ordered Ga0.5Al0.5As (space group P1) / HSEsol / calculated largest spacing between adjacent energy levels near the Fermi level: 1.735 eV / calculated HOMO-LUMO gap: 1.735 eV
CoAl6Ge2 (space group P-62m) / HSE06 / calculated Eg: 0.00 eV
iridium(IV) fluoride (space group Fdd2), (100) slab, 14.0 Å slab / PBEsol / total magnetic moment per atom: 0.33 μB per atom
In4Se3S (space group P-6m2), Te substituting for Se (site 2 of 3), 1 in 18 / r2SCAN+D3(BJ) / calculated largest spacing between adjacent energy levels near the Fermi level: 0.856 eV / calculated HOMO-LUMO gap: 0.856 eV
In2ZnS2Se2 (space group P1), P incorporated on the S sublattice (PS) (site 2 of 2), 1 of 10 replaced / r²SCAN / energy of substitution: 2.08 eV
orthorhombic dibarium silicate (space group Pnma), Ge incorporated on the Si sublattice (GeSi), 1 of 4 replaced / PBEsol / energy of substitution: 3.70 eV
cadmium silicon diphosphide (space group I-42d), Ni incorporated on the Si sublattice (NiSi), 1 of 8 replaced / r²SCAN / a-axis length: 5.684 angstrom / lattice constant c: 10.44 angstrom / average distance from the dopant site to its 4 nearest neighbors: 2.183 angstrom / atomic volume change ΔΩ/Ω0: -0.730 %
copper monoiodide, nanosheet / optPBE-vdW / valence band maximum below the vacuum level: 4.97 eV
TaMo3Se6Te2 (space group P3m1) / r2SCAN+rVV10 / D(E) averaged from about 0.4 eV below to about 0.4 eV above EF: 0.202 states/eV per atom / spin polarisation of the electronic states near the Fermi level: -4.23 % / maximum local spin moment: 0.378 μ_B
NiPt2Fe9 (space group P4/mmm), neutral antisite Fe on the Pt sublattice (FePt), 48 atoms/cell / r²SCAN / D(E) averaged from about 0.4 eV below to about 0.4 eV above EF: 0.782 states/eV per atom / spin polarisation of the electronic states near the Fermi level: -67.52 % / total spin moment ms of the cell: 110.7 μ_B / maximum local spin moment: 2.986 μ_B
LaTeSe2O (space group P4/nmm), (101) slab, 7.9 Å slab / PBEsol / electron affinity (EA): 3.97 eV
CoLa3 (space group Pnma), (001) slab, 6.5 Å slab / SevenNet-0 (machine-learned potential) / surface energy: 0.49 J/m²
GaRhFeZr (space group F-43m), (110) slab, 6.5 Å slab / PBEsol (remark: doubtful) / WF: 4.36 eV
In4IrBa (space group Pmma), Ge incorporated on the In sublattice (GeIn) (next to 2 Ir), 1 of 16 replaced / PET-MAD-S 1.6 (machine-learned potential) / energy of substitution: 0.22 eV
InHg2CsSe4 (space group I222) / r²SCAN / heat of formation: -0.71 eV per atom
ZnAu3Sc2Mg2 (space group P-4m2), neutral antisite Au on the Zn sublattice (AuZn), 32-atom cell, chemical potentials of the pure elements / r²SCAN / formation energy: -0.88 eV